Simulation summary

Q: What does ωB97M-V/C-PCM//B3LYP-D4 with no outer waters give for the aqueous equilibrium [MnF4(H2O)2]⁻ + F⁻ ⇌ [MnF5]²⁻ + 2 H2O (remark: the same calculation in ωB97M-V/SMD missed its lab check)?
A: The log10 of the complex formation constant at 25 °C is 7.9.

Q: What does PBE0-D3(BJ) give for the gas-phase reaction Si(NMe2)3(NEtMe) → Si(NHMe)(NMe2)3 + C2H4?
A: The magnitude of the imaginary vibrational frequency at the first-order saddle point is 790 1/cm, the internuclear distance of the partially broken C-H bond in the activated complex is 1.764 Å, the internuclear distance of the partially broken N-C bond in the activated complex is 1.562 Å and the forming N-H bond length in the transition state is 1.125 Å.

Task: estimate the DFT-HSE06 result for nitrogen on the oxygen site in tetragonal GeO₂ (charge +2, spin 1/2, about C1 symmetry) (remark: this charge is never the stable one).
Answer: sum of Ge atomic spin populations 0.00 electrons, sum of N atomic spin populations 0.79 electrons and sum of O atomic spin populations 0.21 electrons

Task: estimate the B3LYP-D4/C-PCM with no outer waters result for aqueous [Fe(CN)3(H2O)3] (octahedral, doublet, ligand bound by 3 C; ligand, in any protonation state: cyanide).
Answer: O–H distance for the bond involving the most positive hydrogen atom 0.972 Å, ZPE correction 266.8 kJ/mol and Fe coordination number 6

Q: What does DFT-r2SCAN give for an In atom (bonded to 6 O; 3.13 Å from the defect) at an O vacancy holding two H (charge +2; as one H on metal and a hydroxyl; the missing O was bonded to 3 In; nearest metals In at 2.1 Å, In at 2.5 Å, Zn at 2.8 Å, In at 2.9 Å and Zn at 3.4 Å) in amorphous indium gallium zinc oxide with an atomic ratio of In:Ga:Zn = 4:2:3 (remark: such values missed their lab check, which had only other elements; a learned potential made the glass)?
A: The ¹¹⁵In quadrupolar coupling constant C_Q is -113 MHz and the quadrupolar asymmetry parameter η_Q is 0.33.

Task: estimate the ωB97M-V//ωB97X-D3(BJ) result for SeO₂Cl₂⁻(g) → SeO₂Cl⁻(g) + Cl(g) (remark: not checked against measurements).
Answer: ΔE_diss(0 K) 1.07 eV

Task: estimate the r2SCAN ΔSCF on r2SCAN+rVV10 geometries result for an Al atom (in AlCl2; bonded to 2 Cl, and to 2 Si of the surface) of reacted AlMeCl2 (split into AlCl2 (on Ni and Si) and CH3 (on Si)) on clean NiSi(010) (Pnma setting, b the shortest axis) (coverage 0.89 per nm²) (remark: its lab check passed, but had no case like this; the thin slab distorts; the surface is metastable, as it has a lower form; its calibration, in a metal, may not carry over; other products may be lower).
Answer: binding energy E_b of the aluminum 2p3/2 level with respect to the Fermi energy after calibration to one experimental line 73.07 eV

Q: What does DFT-r2SCAN give for a suspended (110)-oriented film, 1.81 nm in thickness, of tetragonal MoSi₂ in I4/mmm, tetragonal (8 atomic layers, 300 K, current along [1-1-1], by projection on atomic spheres)?
A: The relative contribution of atomic layer 1 from the top (molybdenum and silicon) to the ballistic conductance is 33.5 %, the relative contribution of atomic layer 2 from the top (molybdenum and silicon) to the ballistic conductance is 6.5 %, the relative contribution of atomic layer 3 from the top (molybdenum and silicon) to the ballistic conductance is 5.5 %, the relative contribution of atomic layer 4 from the top (molybdenum and silicon) to the ballistic conductance is 4.8 %, the relative contribution of atomic layer 5 from the top (molybdenum and silicon) to the ballistic conductance is 4.8 % and the relative contribution of atomic layer 6 from the top (molybdenum and silicon) to the ballistic conductance is 5.4 %.